SiMe3Cl adsorbed on a free monolayer of MoS2, coverage 0.72 per nm², intact by r2SCAN+rVV10 (remark: not checked against measurements) => E_ads (negative for stable adsorption) -0.37 eV
anatase-based superlattice with TiO2 and SnO2 layers parallel to the (001) plane, 1 + 1 cation planes per period, cell relaxed to zero stress, I-4m2 by DFT-LDA (remark: not checked against measurements) => calculated band-gap energy 2.42 eV